Calculated properties

TaNbN2 (P321, trigonal) | LDA | mean density of states in a window of roughly ±0.4 eV centred on E_F 0.140 states/eV per atom